crystal, system, theory, remark, result
the reaction Mo(cyclo[CCHCHCHCHCH])* → Mo* + cyclo[CCHCHCHCHCH]* on Mo/N-terminated β-Mo2N(001), -, rev-vdW-DF2, this method puts whole depositions too far uphill, reaction energy at infinite separation of the adsorbed species 0.25 eV
rutile GeO₂, "point defect In_Ge, charge state -1, free-carrier scattering neglected, defect concentration 1 × 10²⁰ cm⁻³, directionally averaged", r2SCAN + T-matrix and Boltzmann transport, this method missed its lab check on dopants that give free carriers; the defect's scattering is probably a little low, suppression of the phonon thermal conductivity at 300 K 22 %; increase in thermal resistivity at 300 K 5.2 m K/kW
Al-doped rutile TiO₂ with 2 Al replacing Ti and 1 O vacancy per 8 formula units, "lowest-energy ordering sampled, (110) thin film, 50% of the misfit with MoO₂ accommodated elastically, Cm structure, undistorted rutile axes labeled so that a ≤ b", r2SCAN+rVV10, "not checked against measurements; the cell is polar, so this may be a frozen ferroelectric's response; undoped rutile TiO2 comes out much too soft; includes local shifts around the defects", polarization P from ionic displacements and formal charges 9.1 μC/cm2
Ni substituting for Al at the Σ3 (112)[1-10] symmetric tilt grain boundary in CsCl-type RuAl, 1.15 solute atoms per nm², r²SCAN, "not checked against measurements; a lower, rearranged form isn't counted", energy of segregation from the same kind of site in bulk RuAl to the most stable site (negative if bound) -0.23 eV
interstitial oxygen near the interface between amorphous HfO₂ and the underlying amorphous In₃GaZn₂O₈, "0.9 Å into the amorphous HfO2 from interface 1, bonded to 2 Hf + 1 O at charge +1, bonded to 1 Hf + 1 In + 1 Zn at charge -2", HSE, one site in one model; a metastable level; this method missed its lab check; includes rebonding, "offset ΔQ of the potential energy minima in the configuration coordinate diagram, 0/-1 11.0 amu^½ Å"
bare Ru(0001) slab, "reaction HfCp(NMe2)3 → C11H22HfN3* + H* (by C-H scission; HfCp(NMe2)3 = (cyclopentadienyl)tris(dimethylamido)hafnium) at a full inhibitor layer of acetic acid (bound by AcOH → C2H3O2* + ½ H2; 7.6 per nm²), less one molecule per cell,, simulation cell cross-section 1.57 nm²", rev-vdW-DF2//r2SCAN+rVV10, not checked against measurements, "apparent activation energy relative to the separated reactants 1.03 eV; activation barrier relative to the adsorbed state 1.57 eV; ΔE‡ shift of the TS level by the inhibitor (inhibited − uninhibited, best site on each) 3.37 eV"
Cu(111) (clean surface), "O atom (bonded to C, and to Cu of the surface) of intact adsorbed EtCOOH, 1.14 nm⁻² coverage", r2SCAN ΔSCF on r2SCAN+rVV10 geometries, "its lab check passed, but had no case like this", binding energy Eb of the oxygen 1s level with respect to the Fermi energy after calibration to one experimental line 532.23 eV
OH-terminated amorphous Al₂O₃ (7.2 OH nm⁻²), "trimethylindium adsorbed, simulation cell cross-section 1.11 nm²", rev-vdW-DF2//r2SCAN+rVV10, not checked against measurements; includes a surface proton's move; one patch of a glass that a learned potential made; the slab has a lower form, molecular adsorption energy (negative if bound) -1.04 eV
bare W(110) slab, "reaction Hf(NMe2)4 → C8H23HfN4* + H* (by C-H scission; Hf(NMe2)4 = tetrakis(dimethylamido)hafnium) at a full inhibitor layer of 1-hexyne (bound by BuCCH → C6H9* + ½ H2; 5.4 per nm²), less one molecule per cell,, 1.48 nm² slab cell, gas phase at 10 Pa", transition-state theory on r2SCAN+rVV10, not checked against measurements; with estimated vibrations, "Arrhenius activation energy Ea with the adsorbed state as initial state, T = 250 °C 1.39 eV; base-10 logarithm of the Arrhenius A factor for reaction from the adsorbed precursor state in s⁻¹ at 250 °C 8.5; base-10 logarithm of the unimolecular rate constant from the adsorbed state in s⁻¹ at 250 °C -4.8; log10 of the reactive sticking coefficient at 250 °C -19.4"
MoSe₂ (monolayer), "recoil ejection of Se from the surface, momentum imparted along the outward normal to the topmost atom, Se, held to the surface by 3 Se-Mo bonds, 1.51 nm² surface cell at 0 K", r²SCAN, not checked against measurements, unrelaxed removal energy of neutral Se (all atoms fixed) 5.65 eV
CuInP2S6-type monolayer of CuInP2Se6, "relaxed from a polar start, dipole pointing up", r²SCAN, the same calculation in r2SCAN+rVV10 missed its lab check; another form is lower than the polar one, height of the mobile cation above the layer's middle 1.345 Å
"CH₂CHCCH_ad → CHCHCCH_ad + H_ad on IrSi (011) (Si-terminated, axes b < a < c)", -, harmonic transition-state theory on r2SCAN+rVV10//rev-vdW-DF2, the same calculation in rev-vdW-DF2 missed its lab check on barriers, "decadic logarithm of the forward rate coefficient in s⁻¹ at 200 °C 6.8; decadic logarithm of the forward rate coefficient in s⁻¹ at 300 °C 7.9; decadic logarithm of the forward rate coefficient in s⁻¹ at 400 °C 8.6; log10 of the site-normalized backward rate constant in s⁻¹ at unit coverages, 300 °C 6.7; log10 of the fraction of gas-phase collisions with the surface that lead to reaction at 300 °C 0.0"